Simulation summary

hexagonal Mn3Ge (P63/mmc) (at 300 K) was studied in r2SCAN (remark: metallic, and in good metals electrons carry most of the heat; the lattice part leaves out scattering by electrons, so may be too high), where its lattice thermal conductivity equals 10 W/(m K), its isotopically pure lattice thermal conductivity equals 10 W/(m K), its lattice thermal conductivity in 100 nm grains equals 8.6 W/(m K), its lattice thermal diffusivity equals 3.5 mm²/s, its isochoric heat capacity equals 2.85 MJ/(m³ K) and its heat capacity weighted anharmonic linewidth percent of frequency equals 1.0.
IOPr (P4/nmm, No. 129) was studied in r²SCAN+rVV10, where its mean on site force constant (Pr) equals 198 N/m, its mean on site force constant (O) equals 162 N/m and its mean on site force constant (I) equals 49 N/m.
Within r2SCAN, Ag6O6Te (R-3, No. 148) is found to have a static dielectric constant of 14.2.
Ag4CdGe2S7 (Cc) was studied in r2SCAN, where its highest polar longitudinal frequency equals 423 cm-1.
NiPdSi2 (P21/m, No. 11) was studied in r2SCAN, where its plasma energy equals 5.2 eV, its root mean square Fermi speed equals 0.68 ×10⁶ m/s, its coupling weighted logarithmic mean phonon energy equals 20 meV, its coupling weighted root mean square phonon energy equals 25 meV, its lambda times mean square phonon energy equals 210 meV² and its phonon energy below which half of lambda lies equals 19 meV.
Li2O9S2V (I4cm, No. 108) was studied in r²SCAN+U, where its vibrational free energy (50 K) equals 94 meV/atom, its vibrational free energy (100 K) equals 92 meV/atom, its vibrational free energy (200 K) equals 84 meV/atom, its vibrational free energy (298 K) equals 69 meV/atom, its vibrational free energy (600 K) equals -6 meV/atom and its vibrational free energy (1000 K) equals -156 meV/atom.
BiO8V2Y (I-4m2, No. 119) was studied in r2SCAN (remark: without LO-TO splitting), where its highest zone-center phonon frequency equals 893 cm-1.
N6Ta5 (P63/mcm, No. 193) was studied in r2SCAN, where its calculated band gap equals 0.00 eV.